Calculated properties

Calculations on NiMo2 (I4/mmm) (on the lattice of TiMo2) with PBEsol yield an out-of-plane (c-axis) ρλ product of 9.047 10⁻¹⁶ Ω m².

With PBE, we obtain for trigonal Ru2PtNi (P3m1) an out-of-plane (c-axis) ρλ product of 7.157 10⁻¹⁶ Ω m².

Calculations on Cu2PdH2 (I4/mmm) (on the lattice of Li2PdH2) with PBEsol yield an out-of-plane (c-axis) ρλ product of 31.91 10⁻¹⁶ Ω m².

With PBE, we obtain for TaC (P-62m) (on the lattice of TaN) an out-of-plane (c-axis) ρλ product of 9.467 10⁻¹⁶ Ω m².

Calculations on tetragonal LaCu2Si2 (I4/mmm) with PBEsol yield an out-of-plane (c-axis) ρλ product of 14.42 10⁻¹⁶ Ω m².

With PBEsol, we obtain for HfZrTiN3 (I4mm) an out-of-plane (c-axis) ρλ product of 16.40 10⁻¹⁶ Ω m².

Calculations on trigonal FePtNi (P3m1) (on the lattice of FeCoNi) with PBEsol yield an out-of-plane (c-axis) ρλ product of 9.701 10⁻¹⁶ Ω m².

With PBE, we obtain for hexagonal Mo2Ga (P63/mmc) an out-of-plane (c-axis) ρλ product of 14.23 10⁻¹⁶ Ω m².

Calculations on LaAuAl3 (I4mm) with PBE yield an out-of-plane (c-axis) ρλ product of 23.52 10⁻¹⁶ Ω m².

With PBE+D3(BJ), we obtain for hexagonal TaWSe4 (P-6m2) an out-of-plane (c-axis) ρλ product of 232.5 10⁻¹⁶ Ω m².

Calculations on trigonal Ru2Ge3 (P-3m1) with PBE yield an out-of-plane (c-axis) ρλ product of 31.87 10⁻¹⁶ Ω m².

With PBEsol, we obtain for rhombohedral TlGaTe2 (thallium gallium telluride) (R-3m) an out-of-plane (c-axis) ρλ product of 19.52 10⁻¹⁶ Ω m².